{"compound": "LaNi2Ge2", "space_group": "I4/mmm", "method": "r2SCAN meta-GGA", "shear modulus [GPa]": 41}
{"compound": "CsN36Si18Ta5W4", "space_group": "P-6", "method": "GGA-PBEsol", "shear modulus [GPa]": 42, "Young's modulus [GPa]": 105}
{"compound": "Ruddlesden–Popper La2Na2O10Ti3", "method": "r2SCAN meta-GGA", "shear modulus [GPa]": 67, "Young's modulus [GPa]": 174}
{"compound": "CuHf2N3", "space_group": "R-3m", "method": "r2SCAN meta-GGA", "shear modulus [GPa]": 60, "Young's modulus [GPa]": 164}
{"compound": "BaHf(BO3)2", "space_group": "R-3", "method": "r2SCAN meta-GGA", "shear modulus [GPa]": 43, "Young's modulus [GPa]": 113}
{"compound": "Hg2Zn2Sn3GeP8", "space_group": "P-4", "method": "r2SCAN+rVV10", "shear modulus [GPa]": 40, "Young's modulus [GPa]": 101}
{"compound": "CuNi3Si8", "space_group": "Pm-3m", "method": "r2SCAN meta-GGA", "shear modulus [GPa]": 38, "Young's modulus [GPa]": 106}
{"compound": "Au3BiPd4", "space_group": "I4/mmm", "method": "r2SCAN+rVV10", "shear modulus [GPa]": 32, "Young's modulus [GPa]": 91}